Calculated properties

TaCr2 (P63/mmc) was studied in BLYP, where its theoretical bandgap equals 0.00 eV.
TiNbN2 (R-3m) was studied in WC (remark: doubtful: it includes the strain energy of another functional's geometry), where its energy relative to the Pmm2 phase equals -124.2 meV/atom.
Within SevenNet-l3i5 (machine-learned potential), Ir6PbGe (P-6m2) is found to have a softest optical mode frequency at q = 0 (negative if unstable) of -42.31 cm^-1.
Within DFT (PBE), Fe2Co7Ni (P3m1) (+3% biaxial strain in the (0001) plane) is found to have a D(E) averaged from about 0.2 eV below to about 0.2 eV above EF of 1.120 states/eV per atom, an electron spin polarization in an energy window around EF of -70.16 %, a largest single-site spin moment (m_max) of 2.514 μ_B, an energy difference ΔE with respect to the unstrained lattice of 23.42 meV/atom and an average in-plane normal stress (+ tensile, − compressive) of 10.27 GPa.